Relaxed structures from a DFT study of CH3 adsorbed on Rh(111) precovered with 1.9 (MeCp) per nm²

They can include metastable forms and reference structures, such as a clean host or a free molecule. Learned potentials proposed many of the starting structures, and made any amorphous part.

A slab (C19H24Rh100), relaxed in rev-vdW-DF2 with the first 50 atoms held:
143
Lattice="13.4753 0 0 -6.7377 11.67 0 0 0 25" pbc="T T F"
Rh 0 1.556 6
Rh 2.695 1.556 6
Rh 5.39 1.556 6
Rh 8.085 1.556 6
Rh 10.78 1.556 6
Rh -1.347 3.89 6
Rh 1.348 3.89 6
Rh 4.043 3.89 6
Rh 6.738 3.89 6
Rh 9.433 3.89 6
Rh -2.695 6.224 6
Rh 0 6.224 6
Rh 2.695 6.224 6
Rh 5.39 6.224 6
Rh 8.085 6.224 6
Rh -4.043 8.558 6
Rh -1.347 8.558 6
Rh 1.348 8.558 6
Rh 4.043 8.558 6
Rh 6.738 8.558 6
Rh -5.39 10.892 6
Rh -2.695 10.892 6
Rh 0 10.892 6
Rh 2.695 10.892 6
Rh 5.39 10.892 6
Rh 1.348 0.778 8.2
Rh 4.043 0.778 8.2
Rh 6.738 0.778 8.2
Rh 9.433 0.778 8.2
Rh 12.128 0.778 8.2
Rh 0 3.112 8.2
Rh 2.695 3.112 8.2
Rh 5.39 3.112 8.2
Rh 8.085 3.112 8.2
Rh 10.78 3.112 8.2
Rh -1.347 5.446 8.2
Rh 1.348 5.446 8.2
Rh 4.043 5.446 8.2
Rh 6.738 5.446 8.2
Rh 9.433 5.446 8.2
Rh -2.695 7.78 8.2
Rh 0 7.78 8.2
Rh 2.695 7.78 8.2
Rh 5.39 7.78 8.2
Rh 8.085 7.78 8.2
Rh -4.043 10.114 8.2
Rh -1.347 10.114 8.2
Rh 1.348 10.114 8.2
Rh 4.043 10.114 8.2
Rh 6.738 10.114 8.2
Rh 2.687 0.003 10.383
Rh 8.091 0.006 10.358
Rh 10.789 0.008 10.383
Rh 1.353 2.333 10.364
Rh 4.035 2.329 10.37
Rh 6.746 2.33 10.361
Rh 9.438 2.334 10.371
Rh 12.117 2.325 10.383
Rh -0.008 4.676 10.383
Rh 2.693 4.675 10.356
Rh 5.396 4.668 10.356
Rh 8.104 4.672 10.379
Rh 10.769 4.664 10.373
Rh -4.039 7.017 10.373
Rh -1.335 6.993 10.374
Rh 1.346 7.003 10.371
Rh 4.036 7.004 10.358
Rh 6.739 7.022 10.378
Rh -5.386 9.339 10.375
Rh -2.703 9.327 10.385
Rh 0.018 9.325 10.377
Rh 2.685 9.342 10.383
Rh 5.396 9.325 10.378
Rh -6.73 11.664 10.357
Rh -1.351 11.662 10.352
Rh 0.009 1.55 12.509
Rh 5.392 1.552 12.514
Rh -1.34 3.903 12.507
Rh 1.342 3.866 12.499
Rh 4.056 3.897 12.512
Rh 6.712 3.906 12.506
Rh -2.696 6.225 12.514
Rh 5.38 6.216 12.512
Rh 8.087 6.208 12.504
Rh -1.362 8.567 12.506
Rh 4.055 8.563 12.511
Rh -2.664 10.912 12.507
Rh -0.001 10.904 12.513
Rh 2.691 10.88 12.514
Rh 5.38 10.901 12.51
Rh 8.064 1.553 12.59
Rh 2.706 6.209 12.582
Rh -5.389 10.91 12.591
Rh 10.79 1.545 12.728
Rh 2.706 1.583 12.668
Rh 9.43 3.899 12.715
Rh -0.007 6.22 12.715
Rh -4.037 8.555 12.712
Rh 1.354 8.575 12.732
Rh 6.719 8.55 12.728
C 8.504 1.828 14.631
C 2.25 6.437 14.625
C -5.377 10.378 14.632
C 9.845 1.216 14.705
C 2.847 1.816 14.737
C 8.723 3.289 14.699
C 10.137 3.546 14.748
C 0.87 5.906 14.695
C -0.052 7.009 14.749
C 2.118 7.906 14.702
C 8.776 8.105 14.743
C -4.217 9.459 14.697
C 6.902 9.52 14.705
C 10.852 2.244 14.788
C 7.29 8.134 14.784
C 0.727 8.274 14.792
H 3.376 2.746 14.997
H 10.002 0.199 15.074
H 3.405 0.959 15.146
H 7.959 3.972 15.075
H 0.654 4.905 15.074
H 2.926 8.544 15.069
H -3.246 9.779 15.078
H 5.943 9.891 15.075
H 7.661 1.376 15.166
H 1.829 1.846 15.156
H -0.57 2.811 15.189
H 10.585 4.45 15.169
H 3.058 5.929 15.163
H 6.724 6.074 15.171
H -1.058 6.951 15.171
H -4.139 7.266 15.163
H -0.762 9.802 15.186
H -5.351 11.326 15.177
H 12.563 1.078 15.409
H 5.426 7.259 15.433
H 0.917 10.324 15.444
C 12.148 2.089 15.537
C 6.508 7.091 15.535
C 0.226 9.475 15.548
H 11.981 2.262 16.617
H 6.766 7.133 16.611
H 0.136 9.23 16.623

A slab (C19H24Rh100), relaxed in rev-vdW-DF2 with the first 50 atoms held:
143
Lattice="13.4753 0 0 -6.7377 11.67 0 0 0 25" pbc="T T F"
Rh 0 1.556 6
Rh 2.695 1.556 6
Rh 5.39 1.556 6
Rh 8.085 1.556 6
Rh 10.78 1.556 6
Rh -1.347 3.89 6
Rh 1.348 3.89 6
Rh 4.043 3.89 6
Rh 6.738 3.89 6
Rh 9.433 3.89 6
Rh -2.695 6.224 6
Rh 0 6.224 6
Rh 2.695 6.224 6
Rh 5.39 6.224 6
Rh 8.085 6.224 6
Rh -4.043 8.558 6
Rh -1.347 8.558 6
Rh 1.348 8.558 6
Rh 4.043 8.558 6
Rh 6.738 8.558 6
Rh -5.39 10.892 6
Rh -2.695 10.892 6
Rh 0 10.892 6
Rh 2.695 10.892 6
Rh 5.39 10.892 6
Rh 1.348 0.778 8.2
Rh 4.043 0.778 8.2
Rh 6.738 0.778 8.2
Rh 9.433 0.778 8.2
Rh 12.128 0.778 8.2
Rh 0 3.112 8.2
Rh 2.695 3.112 8.2
Rh 5.39 3.112 8.2
Rh 8.085 3.112 8.2
Rh 10.78 3.112 8.2
Rh -1.347 5.446 8.2
Rh 1.348 5.446 8.2
Rh 4.043 5.446 8.2
Rh 6.738 5.446 8.2
Rh 9.433 5.446 8.2
Rh -2.695 7.78 8.2
Rh 0 7.78 8.2
Rh 2.695 7.78 8.2
Rh 5.39 7.78 8.2
Rh 8.085 7.78 8.2
Rh -4.043 10.114 8.2
Rh -1.347 10.114 8.2
Rh 1.348 10.114 8.2
Rh 4.043 10.114 8.2
Rh 6.738 10.114 8.2
Rh 1.345 7 10.341
Rh 0.009 0.01 10.367
Rh 2.701 0.003 10.393
Rh 8.079 0.015 10.382
Rh 10.781 0.023 10.374
Rh 1.349 2.33 10.376
Rh 4.03 2.324 10.373
Rh 6.744 2.321 10.376
Rh 9.432 2.332 10.372
Rh 12.126 2.324 10.386
Rh -2.693 4.666 10.368
Rh 0.005 4.654 10.374
Rh 2.676 4.652 10.372
Rh 5.388 4.669 10.379
Rh 8.094 4.665 10.357
Rh -4.041 7.019 10.365
Rh -1.351 7.014 10.371
Rh 4.041 6.999 10.35
Rh 6.742 7.005 10.351
Rh -5.383 9.337 10.395
Rh -2.695 9.335 10.375
Rh -0.012 9.331 10.378
Rh 2.703 9.343 10.374
Rh 5.395 9.348 10.359
Rh -1.356 11.664 10.361
Rh 5.391 1.542 12.516
Rh -1.343 3.924 12.496
Rh 4.066 3.904 12.502
Rh 6.713 3.901 12.514
Rh -2.702 6.203 12.497
Rh 0.022 6.235 12.506
Rh 2.671 6.231 12.507
Rh 8.085 6.209 12.507
Rh 1.359 8.55 12.519
Rh -5.419 10.877 12.502
Rh 0.01 10.891 12.507
Rh 2.698 10.864 12.507
Rh 5.387 10.913 12.517
Rh -0.001 1.553 12.595
Rh 9.422 3.913 12.581
Rh 5.386 6.21 12.562
Rh 4.024 8.562 12.567
Rh 6.731 8.557 12.563
Rh -2.675 10.886 12.604
Rh 2.71 1.559 12.702
Rh 8.058 1.55 12.732
Rh 10.77 1.555 12.709
Rh 1.356 3.918 12.734
Rh -4.054 8.542 12.699
Rh -1.326 8.534 12.725
C 5.368 7.773 14.21
C 0.472 1.854 14.633
C 9.401 3.418 14.62
H 5.386 6.74 14.645
H 4.461 8.28 14.635
H 6.256 8.31 14.634
C -2.678 10.297 14.638
C 10.126 1.162 14.748
C 1.827 1.269 14.687
C 2.798 2.327 14.734
C 8.219 2.537 14.698
C 10.575 2.525 14.685
C 0.668 3.32 14.713
C -3.438 8.045 14.725
C -3.869 9.416 14.689
C -1.513 9.389 14.718
C 8.642 1.162 14.794
C 2.075 3.623 14.783
C -1.956 8.022 14.774
H 1.997 0.263 15.067
H 3.805 2.226 15.147
H 7.254 2.892 15.067
H 11.536 2.871 15.06
H -0.092 3.997 15.109
H -4.034 7.224 15.132
H -0.55 9.711 15.115
H -4.839 9.75 15.065
H 10.704 0.339 15.177
H -0.335 1.371 15.196
H 9.406 4.373 15.158
H 3.695 4.985 15.231
H -1.552 5.933 15.18
H -2.66 11.233 15.21
H 2.075 5.716 15.343
H 1.453 10.767 15.251
H 6.811 0.22 15.432
H -0.137 7.004 15.353
C 2.651 4.797 15.527
C -1.223 6.932 15.51
C 7.897 0.112 15.567
H 8.124 0.213 16.645
H 2.637 4.589 16.614
H -1.425 7.019 16.595

A slab (C19H24Rh100), relaxed in rev-vdW-DF2 with the first 50 atoms held:
143
Lattice="13.4753 0 0 -6.7377 11.67 0 0 0 25" pbc="T T F"
Rh 0 1.556 6
Rh 2.695 1.556 6
Rh 5.39 1.556 6
Rh 8.085 1.556 6
Rh 10.78 1.556 6
Rh -1.347 3.89 6
Rh 1.348 3.89 6
Rh 4.043 3.89 6
Rh 6.738 3.89 6
Rh 9.433 3.89 6
Rh -2.695 6.224 6
Rh 0 6.224 6
Rh 2.695 6.224 6
Rh 5.39 6.224 6
Rh 8.085 6.224 6
Rh -4.043 8.558 6
Rh -1.347 8.558 6
Rh 1.348 8.558 6
Rh 4.043 8.558 6
Rh 6.738 8.558 6
Rh -5.39 10.892 6
Rh -2.695 10.892 6
Rh 0 10.892 6
Rh 2.695 10.892 6
Rh 5.39 10.892 6
Rh 1.348 0.778 8.2
Rh 4.043 0.778 8.2
Rh 6.738 0.778 8.2
Rh 9.433 0.778 8.2
Rh 12.128 0.778 8.2
Rh 0 3.112 8.2
Rh 2.695 3.112 8.2
Rh 5.39 3.112 8.2
Rh 8.085 3.112 8.2
Rh 10.78 3.112 8.2
Rh -1.347 5.446 8.2
Rh 1.348 5.446 8.2
Rh 4.043 5.446 8.2
Rh 6.738 5.446 8.2
Rh 9.433 5.446 8.2
Rh -2.695 7.78 8.2
Rh 0 7.78 8.2
Rh 2.695 7.78 8.2
Rh 5.39 7.78 8.2
Rh 8.085 7.78 8.2
Rh -4.043 10.114 8.2
Rh -1.347 10.114 8.2
Rh 1.348 10.114 8.2
Rh 4.043 10.114 8.2
Rh 6.738 10.114 8.2
Rh 2.704 0.004 10.382
Rh 8.083 0.001 10.365
Rh 10.78 0.013 10.37
Rh 1.356 2.329 10.367
Rh 4.037 2.334 10.372
Rh 6.742 2.328 10.366
Rh 9.434 2.335 10.372
Rh 12.111 2.326 10.377
Rh -0.004 4.666 10.356
Rh 2.701 4.675 10.357
Rh 5.397 4.673 10.379
Rh 8.099 4.665 10.372
Rh 10.766 4.671 10.378
Rh -4.045 7.015 10.37
Rh -1.349 7.015 10.374
Rh 1.357 7.004 10.357
Rh 4.046 7.002 10.372
Rh 6.725 6.994 10.372
Rh -5.384 9.328 10.373
Rh -2.695 9.339 10.378
Rh -0.01 9.324 10.387
Rh 2.708 9.338 10.38
Rh 5.374 9.327 10.377
Rh -6.732 11.664 10.353
Rh -1.354 11.663 10.362
Rh 0.005 1.548 12.509
Rh 5.389 1.555 12.519
Rh -1.321 3.913 12.503
Rh 1.334 3.896 12.512
Rh 4.043 3.866 12.504
Rh 6.728 3.895 12.506
Rh -2.692 6.215 12.508
Rh 0.011 6.221 12.515
Rh 8.083 6.222 12.509
Rh 1.34 8.563 12.508
Rh 6.749 8.567 12.502
Rh -5.418 10.909 12.507
Rh 0.017 10.908 12.506
Rh 2.705 10.878 12.511
Rh 5.396 10.906 12.514
Rh 8.068 1.553 12.601
Rh 2.678 6.214 12.589
Rh -2.68 10.907 12.608
Rh 2.686 1.578 12.668
Rh 10.792 1.552 12.728
Rh 9.44 3.906 12.707
Rh 5.398 6.213 12.699
Rh -4.063 8.56 12.685
Rh -1.331 8.559 12.734
Rh 4.047 8.57 12.749
C 8.511 1.859 14.634
C 3.146 6.449 14.63
C -2.674 10.298 14.642
C 9.852 1.246 14.709
C 2.608 1.767 14.745
C 8.734 3.321 14.695
C 10.148 3.574 14.74
C 4.503 5.861 14.682
C 5.47 6.923 14.74
C 3.339 7.911 14.722
C -2.043 8.015 14.739
C -3.518 8.077 14.714
C -3.894 9.466 14.678
C 10.862 2.271 14.786
C 4.744 8.218 14.798
C -1.526 9.359 14.76
H 2.09 2.696 15.031
H 4.683 4.843 15.034
H -4.848 9.854 15.04
H 9.998 0.231 15.085
H 3.638 1.789 15.134
H 7.973 4.01 15.067
H -1.501 7.157 15.145
H -4.14 7.274 15.115
H 2.569 8.576 15.116
H 0.176 10.674 15.065
H 2.061 0.903 15.157
H 7.672 1.415 15.183
H -0.577 2.878 15.21
H 10.601 4.478 15.155
H 2.32 5.968 15.166
H 6.474 6.819 15.161
H 6.319 9.651 15.205
H -2.645 11.235 15.208
H 12.605 1.13 15.377
C 12.161 2.125 15.532
H 0.473 8.962 15.466
C -0.279 9.762 15.494
H 4.677 10.273 15.467
C 5.313 9.382 15.563
H 11.985 2.262 16.616
H 5.386 9.121 16.636
H -0.527 9.975 16.551

A slab (C19H24Rh100), relaxed in rev-vdW-DF2 with the first 50 atoms held:
143
Lattice="13.4753 0 0 -6.7377 11.67 0 0 0 25" pbc="T T F"
Rh 0 1.556 6
Rh 2.695 1.556 6
Rh 5.39 1.556 6
Rh 8.085 1.556 6
Rh 10.78 1.556 6
Rh -1.347 3.89 6
Rh 1.348 3.89 6
Rh 4.043 3.89 6
Rh 6.738 3.89 6
Rh 9.433 3.89 6
Rh -2.695 6.224 6
Rh 0 6.224 6
Rh 2.695 6.224 6
Rh 5.39 6.224 6
Rh 8.085 6.224 6
Rh -4.043 8.558 6
Rh -1.347 8.558 6
Rh 1.348 8.558 6
Rh 4.043 8.558 6
Rh 6.738 8.558 6
Rh -5.39 10.892 6
Rh -2.695 10.892 6
Rh 0 10.892 6
Rh 2.695 10.892 6
Rh 5.39 10.892 6
Rh 1.348 0.778 8.2
Rh 4.043 0.778 8.2
Rh 6.738 0.778 8.2
Rh 9.433 0.778 8.2
Rh 12.128 0.778 8.2
Rh 0 3.112 8.2
Rh 2.695 3.112 8.2
Rh 5.39 3.112 8.2
Rh 8.085 3.112 8.2
Rh 10.78 3.112 8.2
Rh -1.347 5.446 8.2
Rh 1.348 5.446 8.2
Rh 4.043 5.446 8.2
Rh 6.738 5.446 8.2
Rh 9.433 5.446 8.2
Rh -2.695 7.78 8.2
Rh 0 7.78 8.2
Rh 2.695 7.78 8.2
Rh 5.39 7.78 8.2
Rh 8.085 7.78 8.2
Rh -4.043 10.114 8.2
Rh -1.347 10.114 8.2
Rh 1.348 10.114 8.2
Rh 4.043 10.114 8.2
Rh 6.738 10.114 8.2
Rh -1.347 2.344 10.381
Rh 1.367 2.321 10.373
Rh 4.033 2.324 10.367
Rh 6.727 2.346 10.387
Rh 9.428 2.342 10.361
Rh 0.003 4.675 10.362
Rh 2.703 4.676 10.351
Rh 5.402 4.66 10.373
Rh 8.081 4.668 10.375
Rh 10.772 4.663 10.364
Rh -1.346 6.997 10.357
Rh 1.344 7.013 10.387
Rh 4.045 7.011 10.38
Rh 6.748 6.995 10.371
Rh 9.422 7.004 10.371
Rh -5.394 9.342 10.36
Rh -2.693 9.347 10.375
Rh 0.01 9.325 10.363
Rh 2.694 9.331 10.378
Rh 5.374 9.323 10.378
Rh -6.734 11.662 10.361
Rh -4.038 11.667 10.374
Rh -1.349 11.662 10.375
Rh 1.352 11.667 10.362
Rh 4.035 11.668 10.371
Rh 8.088 1.53 12.504
Rh -0.021 1.557 12.5
Rh 5.395 1.561 12.506
Rh 10.776 1.559 12.524
Rh 1.384 3.885 12.503
Rh 4.033 3.889 12.516
Rh 2.694 6.191 12.508
Rh 5.373 6.227 12.508
Rh -2.705 6.259 12.487
Rh -4.051 8.549 12.507
Rh -1.348 8.549 12.512
Rh 6.74 8.566 12.511
Rh -0.01 10.886 12.498
Rh 5.406 10.905 12.504
Rh -1.333 3.874 12.568
Rh 9.43 3.876 12.596
Rh -0.033 6.18 12.613
Rh -5.405 10.889 12.619
Rh 2.7 10.903 12.619
Rh 2.682 1.561 12.739
Rh 6.731 3.872 12.745
Rh 8.084 6.242 12.689
Rh 1.321 8.536 12.69
Rh 4.054 8.561 12.734
Rh -2.686 10.873 12.688
C -0.624 5.253 14.431
H -1.177 4.259 14.52
C 8.948 4.191 14.635
C 2.689 10.31 14.648
C -4.865 11.162 14.648
C 3.478 1.234 14.746
C 8.796 5.662 14.676
C 7.395 5.988 14.723
C 3.366 8.04 14.743
C 1.889 8.076 14.723
C 1.485 9.455 14.69
C -3.512 10.565 14.684
C -2.534 11.619 14.719
C 2.063 0.964 14.762
C 7.576 3.626 14.76
C 6.639 4.72 14.755
C 3.857 9.394 14.755
H 7.951 1.507 15.032
H 0.316 5.09 14.981
H -1.265 5.981 14.955
H 9.588 6.32 15.037
H -3.332 9.55 15.046
H 0.038 1.694 15.059
H 6.99 6.918 15.126
H 1.282 7.264 15.123
H 0.52 9.816 15.051
H 5.459 10.81 15.081
H -1.521 11.512 15.111
H 3.915 2.145 15.161
H 9.763 3.717 15.198
H 5.632 4.655 15.175
H 3.916 7.192 15.158
H -5.669 10.69 15.224
H 2.707 11.249 15.217
H 6.294 2.022 15.44
H 1.316 2.885 15.416
H 5.917 9.109 15.368
C 1.055 1.819 15.476
C 7.349 2.324 15.473
C 5.1 9.839 15.471
H 1.015 1.526 16.543
H 7.653 2.427 16.533
H 4.879 9.974 16.547
